Calculated properties

- amorphous In-Ga-Zn-O (In:Ga:Zn = 1:2:1), Ga atom (bonded to 4 O; 3.98 Å from the defect) at interstitial H (charge -1; as H on metal; nearest metals Ga at 1.6 Å, In at 2.1 Å, Zn at 2.9 Å, Zn at 3.4 Å and Zn at 3.4 Å): r²SCAN (remark: not checked against measurements; a learned potential made the glass; usually not the lowest form at this charge; includes a lasting rearrangement of the glass; without the cell's charged background, about 0.2 eV higher per unit of positive charge; with the core hole its sign may differ) Ga 1s XPS binding energy shift (initial-state approximation) referenced to the mean of all Ga sites in the defect-free film 0.71 eV, Ga 1s binding energy shift in the initial-state approximation, relative to the same atom without the defect 0.09 eV
- bare Ru(0001) surface, band of the wag of CH2 bonded to C and two Ru (the lower in wavenumber of 2 such; one mode per cell) at the reacting site after the step Et* → CH2=CH2* + H* (earlier: Et is adsorbed alone), slab model with a cell area of 1.0 nm²: r2SCAN+rVV10 (remark: the product may have lower forms) band composition (share of the assigned motion) 80 %